ferroelectric orthorhombic hafnium oxide, Br_O, 4a site, nearest neighbours 3 Hf + 1 O, d_avg = 2.21 Å by DD-RSH-CAM (remark: this charge state isn't settled) => Br–Hf nearest-neighbour bond length for charge +1 2.43 Å, Br displacement from the ideal lattice site, charge state +1 0.35 Å, Br–Hf nearest-neighbour bond length for charge -1 2.47 Å, Br displacement from the ideal lattice site, charge state -1 0.32 Å, Br–Hf nearest-neighbour bond length for charge -2 2.49 Å, Br displacement from the ideal lattice site, charge state -2 0.30 Å